With EAM (force field), we obtain for Zr₃TiAu₄Al₄ intermetallic [C2/m] (remark: doubtful: it relaxed to a cell whose proportions differ from the given one's by over 8%) a GH of 23.45 GPa, a Hill-averaged Young's modulus of 65.55 GPa, a maximum phonon frequency at Γ (simulation cell) of 241.8 cm-1, a VRH Poisson's ratio of 0.398, a polycrystalline longitudinal sound velocity of 3.983 km/s and a transverse wave speed cT in a polycrystalline solid of 1.641 km/s.